First-principles data

compound & symmetry & theory & result \\
\hline
KLiI2Br6 & P1 & r²SCAN+rVV10 & mean Bader atomic volume of potassium 21.9 Å³; mean Bader atomic volume of lithium 4.2 Å³; mean Bader atomic volume of iodine 35.6 Å³; mean Bader atomic volume of bromine 39.2 Å³ \\
LaF$_3$ & Pmmn & r²SCAN & mean Bader atomic volume of lanthanum 16.8 Å³; mean Bader atomic volume of fluorine 11.3 Å³ \\